DFT results

Au on Si's site next to C on Si's site in diamond cubic Si (Fd-3m) (charge -1, spin 1, about C3v symmetry, nucleus: Au with 1 C at 2.26 Å and 3 Si at 2.46 to 2.47 Å, part of the defect and with the most spin) was studied in HSE (remark: transition-metal guests' couplings missed their lab check; the orbital term is left out, and may be large), where its principal component of the ¹⁹⁷Au HFC tensor with the smallest absolute value equals -30.9 MHz, its middle-magnitude ¹⁹⁷Au hyperfine A-tensor eigenvalue equals -30.9 MHz, its largest-magnitude principal value of the ¹⁹⁷Au hyperfine tensor equals -53.9 MHz and its core-polarization part of the isotropic ¹⁹⁷Au hyperfine coupling equals -8.61 MHz.